DFT results

crystal  space group  system  method  remark  VBM depth below vacuum [eV]
Ga₂TeS  P3̄m1, trigonal  atomically thin sheet, thickness of 4 layers  HSE06+D3  -  5.74
MgZnTe₂ (110) surface  I4̄2d, tetragonal  15.5 Å slab  HSE06  -  6.02
Sr₃AsSb (100) surface  Pmmn, orthorhombic  9.5 Å slab  PBEsol  -  3.11
Hf₃S₂Se₃Te  Cm, monoclinic  atomically thin sheet, 1-layer slab  r²SCAN+D3(BJ)  -  5.36
PtSSe  Cm, monoclinic  atomically thin sheet, thickness of 2 layers  optB88-vdW  doubtful  5.21
HfSeTe  C2/m, monoclinic  atomically thin sheet, thickness of 2 layers  HSE06+D3(BJ)  doubtful: this k-mesh is coarse for a metal  5.22
TiSe₂  -  (001)-cut slab, roughly 8 angstroms thick  sX-LDA  -  5.84
Pb₅S₃SeTe (100) surface  Imm2, orthorhombic  4.3 Å slab  r2SCAN  -  4.37
Cs₄RhO₄ (100) surface  I4/m, tetragonal  4.3 Å slab  r²SCAN+D3(BJ)  not the ground state  1.97
MgCdSeTe  R3m  (11-20) surface, 11.0 Å film  HISS+SOC  -  6.07
Rb2Sb2Al2O7  P-3m1  (10-10) surface, 14.8 Å film  PBEsol  -  4.10
AuGaBrI₃  P1, triclinic  atomically thin sheet, 1-layer slab  LDA  doubtful  6.47
Al₂BPAs₂ (112̄0) surface  P3m1, trigonal  9.4 Å slab  HSE06  -  5.36
Mg₂GeO₄ (010) surface  Pbam, orthorhombic  4.5 Å slab  TASK  -  5.73
Hf₄S₇Se  Cm, monoclinic  atomically thin sheet, 1-layer slab  r²SCAN+D3(BJ)  -  6.48
SrY₂F₈ (001) surface  C2, monoclinic  15.4 Å slab  r2SCAN  -  8.40